First-principles data

formula  space group  case  theory  result
Na2CuAs  P63/mmc  -  r2SCAN+rVV10  formation enthalpy -0.36 eV/atom
RbSr2Nb3O10  P4/mmm  -  PBE  density 4.80 g/cm3; signed distance to the hull of all other phases (positive above) 2 meV per atom; E_coh per atom 6.31 eV/atom
Cs2LiFeF6  P-3m1  -  HSE06  magnetic moment per atom 0.00 μB/atom
CoPa2O6  Pbcn  -  r2SCAN+U  shear modulus of elasticity 73 GPa; Young's modulus E 195 GPa
Ag3Ni2F7  Cm  start: HSE06  spin-polarised G0W0 from HSE06 (with PBE+U's spin-orbit coupling added)  G0W0(HSE06) quasiparticle gap including SOC 4.57 eV; conduction-band-edge exchange splitting ΔEex (G₀W₀/HSE06 + SOC) 0.00 eV; E(lowest empty d) − E_CBM (G₀W₀/HSE06 + SOC) 2.51 eV
chalcopyrite AuInTe2  -  -  r2SCAN+rVV10  density 7.18 g/cm3; signed distance to the hull of all other phases (positive above) 40 meV per atom; E_coh per atom 3.11 eV/atom; electronic DOS g(EF) 0.00 per eV per atom
Rh5B4  P6_3/mmc  -  r2SCAN  discrepancy between the Rh d states below EF and those of Cu 1.04 eV
Ba3WO6  P21/c  -  r2SCAN  density 6.77 g/cm3; signed distance to the hull of all other phases (positive above) 27 meV per atom; E_coh per atom 6.03 eV/atom
Cs2BaEuCl6  Cmc21  -  PBE  magnetic moment per atom 0.70 μB/atom
RhPb  P6_3/mmc  -  r2SCAN  density 12.48 g/cm3; E_coh per atom 4.27 eV/atom; electronic DOS g(EF) 0.37 per eV per atom
NaNiAsO4  R-3  -  r2SCAN+U  density 3.91 g/cm3
CuFeO(PO4)  C2/c  -  r2SCAN  formation enthalpy -1.76 eV/atom